r2SCAN, of the electrons alone, at long wavelengths run on NbZrO4F [P2221, No. 17] finished: refraction index = 2.067, linear birefringence = 0.289
r²SCAN run on Pb15HfZr16O48 [Cm] finished: calculated density = 7.97 g/cm^3, cohesive energy Ec = 6.17 eV atom⁻¹, electronic DOS g(EF) = 0.07 per eV per atom
r2SCAN+U run on Ba2Mn(AsO4)2 [P21/c], (10-2) surface (remark: perhaps lowered by a distortion) finished: surface energy σ = 0.7 J/m^2
r²SCAN run on barite-type lead sulfate finished: calculated density = 6.30 g/cm^3, energy above the convex hull of competing phases = -112 meV atom⁻¹, cohesive energy Ec = 4.44 eV atom⁻¹ [expt.: density 6.29 g/cm³ (anglesite), cohesive energy 2390.4 kJ/mol (298 K)]